{"compound": "Sc₂AsPO₈", "space_group": "I4̄m2", "method": "HSE06", "computed band gap [eV]": 6.17}
{"compound": "HfTe₂", "space_group": "P3̄m1", "system": "ultrathin sheet, 4-layer stack", "method": "LDA+SOC", "computed band gap [eV]": 0.00}
{"compound": "Sr4BiSb", "space_group": "I4mm", "system": "(100) surface, 7.5 Å film", "method": "PBEsol", "computed band gap [eV]": 0.00}
{"compound": "HfZrCu(1 0 0)", "space_group": "I4mm", "system": "thickness t = 4.7 Å", "method": "r²SCAN+SOC", "computed band gap [eV]": 0.00}
{"compound": "NaNO2", "space_group": "Imm2", "system": "(100) surface, 7.1 Å film", "expt.": "bulk NaNO2 (Imm2): optical gap 3.14 eV (single crystal, 298 K, approximate, optical absorption edge)", "method": "PBE+D2", "computed band gap [eV]": 2.44}
{"compound": "CdMgSSe", "space_group": "R3m", "system": "(11-20) surface, 8.4 Å film", "method": "HSE06@PBE", "computed band gap [eV]": 3.03}
{"compound": "Ag₂ClBr(112̄0)", "space_group": "R3̄m", "system": "thickness t = 4.1 Å", "method": "PBE", "computed band gap [eV]": 2.86}
{"compound": "InGa2AlSb4", "space_group": "Ima2", "method": "PBEsol", "computed band gap [eV]": 0.15}